Calculated properties

Formula  Symmetry  Method  Result
O12 P4 Sb1  No. 15  r2SCAN  plasma frequency 1.37 eV; rms Fermi velocity 2.43 ×10⁵ m/s; resistivity times mean free path 74.1 ×10⁻¹⁶ Ω m²; lowest plasma frequency 0.24 eV; highest plasma frequency 1.88 eV; resistivity times mean free path along best axis 42.6 ×10⁻¹⁶ Ω m²
strontium palladium platinum boride Sr3Pd6PtB2  No. 166  r2SCAN  plasma frequency 2.68 eV; rms Fermi velocity 4.78 ×10⁵ m/s; resistivity times mean free path 34.9 ×10⁻¹⁶ Ω m²; lowest plasma frequency 2.14 eV; highest plasma frequency 3.53 eV; resistivity times mean free path along best axis 22.0 ×10⁻¹⁶ Ω m²
titanium selenide Ti2Se  No. 12  r2SCAN  plasma frequency 1.20 eV; rms Fermi velocity 1.34 ×10⁵ m/s; resistivity times mean free path 49.7 ×10⁻¹⁶ Ω m²; lowest plasma frequency 0.83 eV; highest plasma frequency 1.50 eV; resistivity times mean free path along best axis 34.4 ×10⁻¹⁶ Ω m²
CaPt4B  P6/mmm  r2SCAN  plasma frequency 4.49 eV; rms Fermi velocity 5.40 ×10⁵ m/s; resistivity times mean free path 13.9 ×10⁻¹⁶ Ω m²; lowest plasma frequency 3.98 eV; highest plasma frequency 5.37 eV; resistivity times mean free path along best axis 10.2 ×10⁻¹⁶ Ω m²
titanium nickel nitride Ti6Ni2N  No. 12  r2SCAN  plasma frequency 2.64 eV; rms Fermi velocity 2.12 ×10⁵ m/s; resistivity times mean free path 16.0 ×10⁻¹⁶ Ω m²; lowest plasma frequency 2.19 eV; highest plasma frequency 3.03 eV; resistivity times mean free path along best axis 13.6 ×10⁻¹⁶ Ω m²
Ca6MgIn intermetallic  No. 139  r2SCAN  plasma frequency 3.61 eV; rms Fermi velocity 4.77 ×10⁵ m/s; resistivity times mean free path 19.3 ×10⁻¹⁶ Ω m²; lowest plasma frequency 3.27 eV; highest plasma frequency 4.21 eV; resistivity times mean free path along best axis 15.3 ×10⁻¹⁶ Ω m²
Y3Ni3Ga8 intermetallic  No. 12  r2SCAN  plasma frequency 3.22 eV; rms Fermi velocity 4.22 ×10⁵ m/s; resistivity times mean free path 21.6 ×10⁻¹⁶ Ω m²; lowest plasma frequency 2.41 eV; highest plasma frequency 4.23 eV; resistivity times mean free path along best axis 12.9 ×10⁻¹⁶ Ω m²
Ca3Sn intermetallic  No. 176  r2SCAN  plasma frequency 2.16 eV; rms Fermi velocity 4.35 ×10⁵ m/s; resistivity times mean free path 46.4 ×10⁻¹⁶ Ω m²; lowest plasma frequency 2.10 eV; highest plasma frequency 2.26 eV; resistivity times mean free path along best axis 41.2 ×10⁻¹⁶ Ω m²
ScRuZn4 intermetallic  No. 216  r2SCAN  plasma frequency 2.61 eV; rms Fermi velocity 2.37 ×10⁵ m/s; resistivity times mean free path 22.0 ×10⁻¹⁶ Ω m²
MnFe6Al3 intermetallic  No. 11  r2SCAN  plasma frequency 3.95 eV; rms Fermi velocity 3.92 ×10⁵ m/s; resistivity times mean free path 16.1 ×10⁻¹⁶ Ω m²; lowest plasma frequency 3.21 eV; highest plasma frequency 4.42 eV; resistivity times mean free path along best axis 12.4 ×10⁻¹⁶ Ω m²
Sr8Ga2O  C2/m  r²SCAN+rVV10  plasma frequency 1.31 eV; rms Fermi velocity 2.35 ×10⁵ m/s; resistivity times mean free path 76.5 ×10⁻¹⁶ Ω m²; lowest plasma frequency 0.60 eV; highest plasma frequency 1.66 eV; resistivity times mean free path along best axis 53.7 ×10⁻¹⁶ Ω m²
calcium platinum phosphide Ca3Pt2P3  No. 63  r2SCAN  plasma frequency 2.79 eV; rms Fermi velocity 4.83 ×10⁵ m/s; resistivity times mean free path 34.2 ×10⁻¹⁶ Ω m²; lowest plasma frequency 1.07 eV; highest plasma frequency 4.43 eV; resistivity times mean free path along best axis 15.0 ×10⁻¹⁶ Ω m²
Mg8PtSn2 intermetallic  No. 71  r2SCAN  plasma frequency 4.16 eV; rms Fermi velocity 7.11 ×10⁵ m/s; resistivity times mean free path 21.4 ×10⁻¹⁶ Ω m²; lowest plasma frequency 3.51 eV; highest plasma frequency 4.95 eV; resistivity times mean free path along best axis 16.2 ×10⁻¹⁶ Ω m²
Ca3In2Sn intermetallic  No. 65  r2SCAN  plasma frequency 4.19 eV; rms Fermi velocity 8.64 ×10⁵ m/s; resistivity times mean free path 25.7 ×10⁻¹⁶ Ω m²; lowest plasma frequency 3.01 eV; highest plasma frequency 5.61 eV; resistivity times mean free path along best axis 15.4 ×10⁻¹⁶ Ω m²
silver gold phosphide AgAuP4  No. 65  r2SCAN  plasma frequency 4.33 eV; rms Fermi velocity 7.67 ×10⁵ m/s; resistivity times mean free path 21.7 ×10⁻¹⁶ Ω m²; lowest plasma frequency 3.26 eV; highest plasma frequency 5.05 eV; resistivity times mean free path along best axis 17.0 ×10⁻¹⁶ Ω m²
Y3IrAu2Zn3 intermetallic  No. 189  r2SCAN  plasma frequency 3.80 eV; rms Fermi velocity 3.78 ×10⁵ m/s; resistivity times mean free path 14.1 ×10⁻¹⁶ Ω m²; lowest plasma frequency 3.12 eV; highest plasma frequency 4.89 eV; resistivity times mean free path along best axis 8.96 ×10⁻¹⁶ Ω m²
SrPdCuSn2 intermetallic  No. 119  r2SCAN  plasma frequency 5.41 eV; rms Fermi velocity 7.61 ×10⁵ m/s; resistivity times mean free path 13.6 ×10⁻¹⁶ Ω m²; lowest plasma frequency 5.22 eV; highest plasma frequency 5.77 eV; resistivity times mean free path along best axis 13.6 ×10⁻¹⁶ Ω m²
Mo3Cr3Ga2 intermetallic  No. 25  r2SCAN  plasma frequency 2.42 eV; rms Fermi velocity 2.65 ×10⁵ m/s; resistivity times mean free path 24.2 ×10⁻¹⁶ Ω m²; lowest plasma frequency 2.15 eV; highest plasma frequency 2.72 eV; resistivity times mean free path along best axis 18.9 ×10⁻¹⁶ Ω m²
CuMnCrS4  Imma  r2SCAN  plasma frequency 1.15 eV; rms Fermi velocity 2.11 ×10⁵ m/s; resistivity times mean free path 86.1 ×10⁻¹⁶ Ω m²; lowest plasma frequency 0.98 eV; highest plasma frequency 1.34 eV; resistivity times mean free path along best axis 71.2 ×10⁻¹⁶ Ω m²
As2 Sc3 Se1  No. 71  r2SCAN  plasma frequency 3.99 eV; rms Fermi velocity 6.40 ×10⁵ m/s; resistivity times mean free path 20.4 ×10⁻¹⁶ Ω m²; lowest plasma frequency 3.69 eV; highest plasma frequency 4.28 eV; resistivity times mean free path along best axis 18.6 ×10⁻¹⁶ Ω m²
MoRh2Pt intermetallic  No. 40  r2SCAN  plasma frequency 3.36 eV; rms Fermi velocity 2.71 ×10⁵ m/s; resistivity times mean free path 13.3 ×10⁻¹⁶ Ω m²; lowest plasma frequency 2.79 eV; highest plasma frequency 3.62 eV; resistivity times mean free path along best axis 11.9 ×10⁻¹⁶ Ω m²
manganese indium titanium sulfide MnInTiS3  No. 63  r2SCAN  plasma frequency 1.94 eV; rms Fermi velocity 2.83 ×10⁵ m/s; resistivity times mean free path 40.3 ×10⁻¹⁶ Ω m²; lowest plasma frequency 0.87 eV; highest plasma frequency 2.35 eV; resistivity times mean free path along best axis 28.5 ×10⁻¹⁶ Ω m²
SrPdGa6 intermetallic  No. 123  r2SCAN  plasma frequency 5.79 eV; rms Fermi velocity 9.73 ×10⁵ m/s; resistivity times mean free path 14.7 ×10⁻¹⁶ Ω m²; lowest plasma frequency 3.75 eV; highest plasma frequency 6.58 eV; resistivity times mean free path along best axis 11.4 ×10⁻¹⁶ Ω m²
Y2Pt9Sn intermetallic  No. 123  r2SCAN  plasma frequency 3.49 eV; rms Fermi velocity 3.79 ×10⁵ m/s; resistivity times mean free path 17.7 ×10⁻¹⁶ Ω m²; lowest plasma frequency 3.17 eV; highest plasma frequency 3.64 eV; resistivity times mean free path along best axis 16.2 ×10⁻¹⁶ Ω m²